Simulation summary

We ran DFT-LDA on the (10-10) hexagonal Mo1 P1 surface (space group No. 194) (film thickness 11.1 Å) and found that its density of electronic states g(E) within roughly 0.2 eV on either side of the Fermi level is 0.538 states/eV per atom.

We ran DFT-LDA on tetragonal La1 Ni2 Si1 Sn1 (space group No. 107) and found that its density of electronic states g(E) within roughly 0.2 eV on either side of the Fermi level is 0.776 states/eV per atom.